First-principles data

Within transition-state theory on optB88-vdW//r²SCAN+rVV10, the reaction MoCl5 → MoCl4* + Cl* at a full inhibitor layer of p-toluidine (bound by toluidine → C7H8N* + ½ H2; 2.0 per nm²) on clean (110) surface of tungsten (10 Pa gas pressure, 1.48 nm² cell) (remark: not checked against measurements; each molecule is taken to wait as the bound ion; the inhibitors move aside, over an unknown barrier; with estimated vibrations) is found to have a log10 of the rate constant of the reverse reaction in s⁻¹ at 400 °C of 3.0. The reaction IiPr → C9H15N2* + H* (by C-H scission, on the surface's metal atoms; IiPr = 1,3-diisopropylimidazol-2-ylidene) on clean TiN(100) (10 Pa gas pressure, 1.16 nm² cell) was studied in transition-state theory on optB88-vdW//r²SCAN+rVV10 (remark: r2SCAN+rVV10 missed its lab check on sticking probabilities), where its log10 of the rate constant of the reverse reaction in s⁻¹ at 250 °C equals -0.2 and its decadic logarithm of the reaction probability per incident molecule at 250 °C equals -4.2. The reaction Ti(NMe2)4 → C8H23N4Ti* + H* (by C-H scission; Ti(NMe2)4 = tetrakis(dimethylamido)titanium) at a full inhibitor layer of acetic acid (bound by AcOH → C2H3O2* + ½ H2; 7.6 per nm²), less one molecule per cell, on bare Ru(0001) (1.57 nm² cell, gas at 10 Pa) was studied in transition-state theory on r²SCAN+rVV10 (remark: not checked against measurements; a product has no bond to the surface, and might desorb; with estimated vibrations), where its log10 of the rate constant of the reverse reaction in s⁻¹ at 250 °C equals 8.3. Within transition-state theory on HSE06-D3(BJ)//r²SCAN+rVV10, the reaction O-H* + HfCp(NMe2)3 → O-Hf(C5H5)(NMe2)2* + HNMe2 (HfCp(NMe2)3 = (cyclopentadienyl)tris(dimethylamido)hafnium) at a full inhibitor layer of acetic acid (bound by AcOH + OH* → C2H3O2* + H2O; 6.7 per nm²), less one molecule per cell, on amorphous HfO2 with 6.7 OH per 100 Å² of surface (10 Pa gas pressure, 1.19 nm² cell) (remark: not checked against measurements; a surface atom is drawn up, over an unknown barrier; from a constrained structure, not a true saddle; one patch of a glass that a learned potential made; other bonds change too; the top may be a constrained point on the way into the layer; with estimated vibrations) is found to have a log10 of the rate constant of the reverse reaction in s⁻¹ at 250 °C of -11.1. Within transition-state theory on rev-vdW-DF2//r²SCAN+rVV10, the reaction O-H* + MoCl5 → O-MoCl4* + HCl at a full inhibitor layer of butyltrihydroxysilane (bound by Si(nBu)(OH)3 + OH* → SiC4H11O3* + H2O; 3.6 per nm²), less one molecule per cell, on amorphous Al2O3 with 7.2 OH per 100 Å² of surface (10 Pa gas pressure, 1.11 nm² cell) (remark: not checked against measurements; a product has no bond to the surface, and might desorb; an unconfirmed saddle; one patch of a glass that a learned potential made; the reference layer relaxed to a lower form; the slab has a lower form; with estimated vibrations) is found to have a log10 of the rate constant of the reverse reaction in s⁻¹ at 400 °C of 12.0. Within transition-state theory on r²SCAN+rVV10, the reaction MoCl5 → MoCl4* + Cl* at a full inhibitor layer of 3-hexyne (bound by hexyne → C6H9* + ½ H2; 3.3 per nm²), less one molecule per cell, on bare Mo(110) (1.54 nm² cell, gas at 10 Pa) (remark: not checked against measurements; an unconfirmed saddle; other bonds change too; with estimated vibrations) is found to have a log10 of the rate constant of the reverse reaction in s⁻¹ at 400 °C of 6.6. The reaction HexSH → C6H13S* + H* (by S-H scission; HexSH = hexanethiol) on clean (111) surface of copper (10 Pa gas pressure, 0.88 nm² cell) was studied in transition-state theory on r²SCAN+rVV10 (remark: this method missed its lab check on sticking probabilities), where its log10 of the rate constant of the reverse reaction in s⁻¹ at 250 °C equals 2.6 and its decadic logarithm of the reaction probability per incident molecule at 250 °C equals 0.0.